CaSnAs2 (No. 122) by DFT-PBEsol => hole mass (harmonic mean over directions) 0.214 m_e
Mg2CdZnSe4 (R3m) by PBEsol+D3(BJ) => calculated band gap 0.38 eV
Zr5Ru3 (P4/mmm) by MACE-MPA-0 (machine-learned potential) => formation energy -0.47 eV/atom
MgPt2Sn (No. 139) by DFT-r2SCAN => density 13.16 g/cm³, mean distance to the nearest neighbour 2.795 Å, lattice constant a 4.565 Å, lattice constant c 6.455 Å, mean distance from the Sn site to its 12 nearest neighbours 2.939 Å
Co3PtN (No. 221), biaxially strained by +1% in the (001) plane by SevenNet-0 (machine-learned potential) => volume 10.6 Å³/atom
lithium hafnium chloride (No. 148) by optB88-vdW => lowest optical phonon at the zone centre (negative if imaginary) 85.58 cm⁻¹
WRu2Ag (Ama2) by DFT-r2SCAN => density 13.94 g/cm³, mean distance to the nearest neighbour 2.674 Å, lattice constant a 4.443 Å, lattice constant b 9.687 Å, lattice constant c 5.468 Å, mean distance from the Ag site to its 12 nearest neighbours 2.760 Å
Co2Pt2Al (C2/m) by DFT-PBEsol => mean distance from the Co site to its 12 nearest neighbours 2.628 Å